Formula, Space group, Method, Result
Al₂Bi₂Cs₂O₇, P3̄m1, r2SCAN shifted to the HSE06 gap, long-wavelength index of refraction 1.80; optical dielectric constant 3.26; 589 nm refractive index 1.84; long-wavelength Δn 0.043; birefringence (λ = 589 nm) 0.051; V-number 28
tetragonal dibarium magnesium disilicate, -, r²SCAN, electron effective mass m_n* (density of states) 0.49 m0; N_c at room temperature 8.6e+18 cm⁻³; energy difference between the first and second conduction bands 0.96 eV; effective mass of holes 8.8 m0; valence-band density-of-states effective mass 15 m0; N_V (300 K) 1.5e+21 cm⁻³
SSb₂Sn₂Te₄, P3̄m1, r2SCAN+rVV10 shifted to the HSE06 gap, refractive index at 589 nm (E ⊥ c) 4.84; c-axis refractive index at 589 nm 5.79
AlPSiSr₂, P2₁/m, r2SCAN+rVV10 shifted to the HSE06 gap, "computed absorption onset relative to the band gap 0.54 eV; E_onset (direct absorption, α = 10/μm) 1.41 eV; absorption coefficient at 589 nm from direct transitions 26 per μm; ideal solar conversion efficiency of a 0.5 micron thick PV cell without phonon-assisted absorption 14.9 %"
AuBa₅OP₂, Cmc2₁, r2SCAN+rVV10, occupation n_5p per Ba atom 5.9; barycentre of the filled part of the Ba 5p band referenced to the Fermi energy -14.28 eV; occupation n_5d per Au atom 9.8; barycentre of the filled part of the Au 5d band referenced to the Fermi energy -4.86 eV; occupation n_3p per P atom 4.8; barycentre of the filled part of the P 3p band referenced to the Fermi energy -2.13 eV
AmSb5O12, R-3m, r2SCAN shifted to the HSE06 gap, long-wavelength index of refraction 1.90; optical dielectric constant 3.59; 589 nm refractive index 1.92; long-wavelength Δn 0.016; birefringence (λ = 589 nm) 0.015; V-number 46
BCaGe₂Ru₂, P4/mmm, r²SCAN, single-crystal elastic constant C11 348 GPa; single-crystal elastic constant C12 96.1 GPa; single-crystal elastic constant C13 54.2 GPa; single-crystal elastic constant C33 240 GPa; single-crystal elastic constant C44 56.3 GPa; single-crystal elastic constant C66 113 GPa
AgIn₄Sn₄, I4̄2m, r²SCAN, V_zz(Sn) -2.31 ×10²¹ V/m²; η_Q(Sn) 0.08